According to PBEsol, an ultrathin sheet of Bi5SbTe9 (-0.5% in-plane biaxial strain) has an energy relative to the unstrained structure of 0.384 meV/atom and a mean in-plane stress (σ_xx + σ_yy)/2 (negative in compression) of -0.367 N/m.
According to PBE, orthorhombic Ga3PAs2 (space group Imm2, #44) (-0.75% axial strain in the [001] direction) has an energy relative to the unstrained structure of 0.321 meV/atom and a stress along the uniaxial loading direction (positive for tension) of -0.602 GPa.
According to PBEsol, rhombohedral ordered CoGe0.25Si0.75 (space group R3, #146) (+2% axial strain in the [11-20] direction) has an energy relative to the unstrained structure of 3.781 meV/atom and a stress along the uniaxial loading direction (positive for tension) of 5.591 GPa.
According to PET-MAD-S 1.6 (machine-learned potential), monoclinic WTi2SnS8 (space group C2/m, #12) (-1% axial strain in the [001] direction) has an energy relative to the unstrained structure of 0.481 meV/atom and a stress along the uniaxial loading direction (positive for tension) of -0.788 GPa.